Computed values

(111̄)-oriented fergusonite lutetium niobate surface (C2/c), O termination above Lu, from the bulk band edges by hybrid DFT (HSE06) => ionization potential (IP) 6.77 eV
(001)-oriented AsMg₂P₃Sn₂ surface (C2), a half-occupied layer of As termination above Mg, from the bulk band edges by hybrid DFT (HSE06) => ionization potential (IP) 5.09 eV